First-principles data

cubic carborundum (SiC) (F-43m, #216), P_C at the Si core of the 30° Shockley partial dislocation, Burgers vector 1/6⟨112⟩, line along ⟨110⟩, glide plane (111), core structure: glide set, with its core atoms paired along the line, one defect per 12.3 Å of line by DFT-r2SCAN (remark: this method missed its lab check in Si) => binding energy to the dislocation (positive if they attract, charge +1) 0.98 eV
Si (Fd-3m), Mn on Si's site at the 90° Shockley partial, Burgers vector 1/6⟨112⟩, line along ⟨110⟩, glide plane (111), core structure: glide set, with the single-period reconstruction, one defect per 15.4 Å of line by DFT-r2SCAN (remark: this method missed its lab check) => binding energy to the dislocation (positive if they attract, Fermi level 0.08 eV above the valence band) 1.33 eV, binding energy to the dislocation (positive if they attract, Fermi level 0.59 eV above the valence band) 1.45 eV